HSE gives Pb4P2IBr (P2/m, No. 10) (on the lattice of Ba4P2IBr) a calculated band gap of 0.31 eV.